orthorhombic Ba₂Np₂O₇ (Imma)
functional: r2SCAN+U
saturation magnetization: 0.25 T

BaPd2Al3 (Cmcm)
functional: r²SCAN
unscreened Drude plasma frequency ħω_p: 3.31 eV
minimum unscreened plasma energy over polarizations: 2.88 eV
energy of the lowest-lying plasmon: 11.43 eV
−ε_1/ε_2 at 633 nm: 0.28
absorptance averaged over the solar spectrum in the opaque limit: 43 %
T_lum (film thickness 10 nm): 33 %

monoclinic SrGaOsO₅ (C2/c)
functional: r²SCAN
magnitude of C_Q(Ga): 10.1 MHz
highest NQR transition frequency for Ga: 5.06 MHz

monoclinic LiAc(CN₂)₂ (P2₁/m)
functional: r²SCAN
m_e*: 1.30 m_e

TlSc(SO4)2 (C2/m)
functional: HSE
calculated minimum direct band gap: 6.46 eV
calculated E_g (with SOC): 6.33 eV
calculated direct band gap with SOC: 6.45 eV

rhombohedral Sr₂Cu₂Zn₁₅ (R3̄m)
functional: r²SCAN
DOS at the Fermi level: 0.33 per eV per atom

tetragonal Sc₂Zn₂In (P4/mbm)
functional: r²SCAN
EFG V_zz (Sc): -3.25 ×10²¹ V/m²
η_Q(Sc): 0.36
magnitude of C_Q(Sc): 17.3 MHz
highest NQR transition frequency for Sc: 3.66 MHz
EFG V_zz (Zn): 3.33 ×10²¹ V/m²
η_Q(Zn): 0.16

monoclinic LaY₂PuS₄ (P2/m)
functional: r²SCAN
formation energy from the elements: -2.30 eV/atom